crystal, symmetry, case, theory, result
orthorhombic VSeO5, Pnma, in the SnSeO5 lattice, r2SCAN meta-GGA, largest spin moment on one atom 0.927 μB
tetragonal Ni2Al5, I4/mmm, -, DFT-LDA, volume 13.4 Å³/atom
Sb2Fe4O9, Cc, -, PBE+U, net magnetic moment 1.07 μB/atom
cubic Sc3CdC, Pm-3m, -, DFT (PBE), bulk modulus 92 GPa